cubic Ca3BiN(100) on top of rhombohedral AlF3(01-12), lattice match 3
functional: r2SCAN+rVV10 with HSE06 band edges
VBO (Ca3BiN − AlF3): 8.71 eV
CBO (Ca3BiN − AlF3): -1.32 eV

Fm-3m KI(110) on F-43m GaAs(110)
functional: r2SCAN+rVV10 with HSE06 band edges
VBO (KI − GaAs): -2.19 eV
CBO (KI − GaAs): 1.21 eV

SrZn2O3 (Immm)
functional: DFT-r2SCAN
magnetic moment per atom: 0.00 μB per atom

NbS2/monolayer MoSSe (S side down)
functional: r2SCAN+rVV10 with HSE06 band edges
remark: this method failed a lab check: a barrier's change between two contacts, against spectra
n-type barrier height: 1.51 eV
p-type barrier height: 0.440 eV